Simulation summary

The (01-11) surface of LaY7Cr8Te8O48 in P-1 was studied in r²SCAN+U (remark: may be polar), where its surface energy equals 1.33 J/m2.
Within r2SCAN, a Ca2Pt4Zn3(110) slab in No. 64 is found to have a work function of 3.93 eV.
Within r2SCAN, an iridium ditelluride(20-1) slab in No. 12 is found to have a surface energy of 0.50 J/m2.
Zr27Ti26C54As in No. 2 (element: As) was studied in a learned potential, harmonic, on a structure that the potential relaxed and DFT didn't, where its lowest optical phonon at Γ (negative if imaginary) by a learned potential equals 71 cm⁻¹, its highest phonon at Γ without the LO shift by a learned potential equals 695 cm⁻¹, its lowest phonon among the waves that double the cell (negative if imaginary) by a learned potential equals 68 cm⁻¹, its most imaginary phonon (negative, or 0 if there is none) by a learned potential equals 0 cm⁻¹, its top of the phonon spectrum by a learned potential equals 705 cm⁻¹ and its mean phonon frequency by a learned potential equals 409 cm⁻¹.
an InIrO4(11-1) slab in No. 13 was studied in r²SCAN+rVV10, where its surface energy equals 1.26 J/m2.
Within the RPA on parting layers (on PBEsol's orbitals, with r²SCAN+rVV10's spacing and relaxation), HfSn2F8 in No. 12 is found to have an exfoliation energy by the RPA of 9.0 meV/Å².
ordered CdGe0.5Si0.5As2 in No. 82 was studied in DD-r²SCANH with spin-orbit coupling, where its computed band gap equals 0.88 eV.
Within r2SCAN, ZnCrO4 in Cmcm is found to have a formation energy of -1.77 eV/atom.
CuMgInTe3 in No. 8 was studied in HSE06, where its computed least direct gap equals 1.42 eV and its computed band gap with spin-orbit coupling equals 1.23 eV.
Zn2TeO5 in No. 15 was studied in r2SCAN, where its energy of the cheapest swap of two unlike atoms equals 3.34 eV.
Within a hydrogen-like model (on r²SCAN+rVV10's band mass), an interstitial Al atom in CdSnSb2 in No. 122 (remark: a hydrogen-like estimate) is found to have a defect's donor level, below the conduction-band bottom of 0.00 eV and a defect's deepest level, from the nearer band edge of 0.00 eV.
PtGe2 in Fm-3m was studied in r2SCAN, where its formation energy equals -0.27 eV/atom.